DFT results

HSE06 hybrid DFT gives Be on Zr's site in monoclinic ZrO2 (P21/c) (charge -1, spin 1/2, about C1 symmetry, nucleus: Zr with 7 O at 2.03 to 2.29 Å, 4.25 Å from the atom with the most spin) (remark: this charge is never the stable one) a CQ(⁹¹Zr) of 24.9 MHz, an EFG asymmetry (Vxx − Vyy)/Vzz of 0.39, a spin-up minus spin-down electron count in the atom's Voronoi cell of 0.009 electrons, an atomic s spin population ρs (PAW sphere) of 0.003 electrons, a site-projected net spin of p character (PAW sphere) of 0.003 electrons and an integrated d spin density inside the atomic PAW sphere of 0.002 electrons.
DD-PBE0 on HSE06 geometries gives Sr on Hf's site next to a vacancy of O in HfZrO4 (Pc) (polar orthorhombic phase, Hf and Zr in alternate (001) planes, charge +1, spin 1/2, on the O site with 2 Hf and 1 Zr at a mean 2.11 Å, about C1 symmetry, nucleus: Zr with 7 O at 2.06 to 2.29 Å, 2.09 Å from the atom with the most spin) (remark: this charge is never the stable one) a CQ(⁹¹Zr) of 28.5 MHz and a spin-up minus spin-down electron count in the atom's Voronoi cell of -0.014 electrons.